* α-cristobalite SiO2(101) with 4.9 NH2 per nm², reaction N-H* + MoCl5 → N-MoCl4* + HCl, 1.63 nm² cell, gas at 10 Pa: transition-state theory on optB88-vdW//r2SCAN+rVV10 (remark: r2SCAN+rVV10 missed its lab check on sticking probabilities; the slab has a lower form; the surface is metastable, as it has a lower form) Ea(from adsorbed state, 250 °C) in the Arrhenius rate law 0.48 eV, log10 of the rate constant from the adsorbed state in s⁻¹ at 250 °C 7.7, log10 of the reactive sticking probability at 250 °C 0.0
* Si(OSiH3)(NH2)2-NHSiH3 + HF2⁻ reaction in water (Si–N cleavage, silicon oxynitride cluster model), 3 further explicit waters, etchant at 1 mol/L, associative path: PBE0-D3(BJ)/SMD//B3LYP-D4 (remark: this method missed its lab check; the change with temperature is unreliable; probably overstates the barrier, as another protonated group would leave first; ωB97M-V's Si-N barriers are far below those from measured etch rates) lg(k/s⁻¹) per bond from Eyring theory at 80 °C and c(etchant) = 1 mol/L 1.1
* amorphous Si3N4 film surface with NH2 and NH site densities of 4.3 and 4.3 nm⁻², respectively, reaction N-H* + MoCl5 → N-MoCl4* + HCl at a full inhibitor layer of CF3C2H4SH (bound by CF3C2H4SH + NH2* → C3H4SF3* + NH3; 3.4 per nm²), 1.16 nm² cell: r2SCAN+rVV10 (remark: not checked against measurements; from a constrained structure, not a true saddle; its edge-sharing tetrahedra may be unusually reactive; one patch of a glass that a learned potential made; the slab has a lower form) transition-state energy relative to the separated reactants 0.68 eV, Ea from the adsorbed state 1.35 eV, ETS(inhibited) − ETS(uninhibited), each at its best site 1.68 eV
* otherwise H-terminated Si(001)-(2×1) with nonrebonded SB steps, reaction AsH3(g) → AsH2* + H* (dissociative adsorption) at two neighbouring atoms of a step's edge (bare Si and bare Si), 4.73 nm² cell: HSE06-D3(BJ)//r2SCAN+rVV10 (remark: not checked against measurements) E_ads of the unreacted molecule (negative = bound) -0.91 eV, reaction energy from separated reactants to product -2.75 eV